First-principles data

According to r²SCAN, CeZnGe (P63/mmc) (remark: doubtful) has a shear modulus (Hill average) of 57.25 GPa, a Young's modulus (Hill average) of 136.0 GPa, an elastic constant C11 of 169.4 GPa, an elastic constant C12 of 38.29 GPa, an elastic constant C13 of 38.15 GPa and an elastic constant C33 of 102.1 GPa.
At the SevenNet-0 (machine-learned potential) level, SnO2 (Pbca) shows a shear modulus (Hill average) of 62.37 GPa, a Young's modulus (Hill average) of 164.2 GPa, a Poisson's ratio (Hill average) of 0.317, a longitudinal speed of sound in a polycrystal of 6.061 km/s, a transverse speed of sound in a polycrystal of 3.140 km/s and an elastic Debye temperature of 442.9 K. As measured, SnO2 (P42/mnm) has a shear modulus of 98 GPa (polycrystal, 293 K), a Young's modulus of 236 GPa (298 K) and a Debye temperature of 570 K. As measured, SnO2 (cassiterite, P42/mnm) has a transverse speed of sound of 3.4 km/s (mean value for mineral). As measured, SnO2 (rutile, P42/mnm) has a Poisson's ratio of 0.294 (298 K, Hill average from single-crystal constants, ultrasonic pulse) and a longitudinal speed of sound of 7.062 km/s (298 K, Hill average from single-crystal constants, ultrasonic pulse).